Q: What does WC give for HfZn [Pm-3m]?
A: The incompressibility is 128 GPa.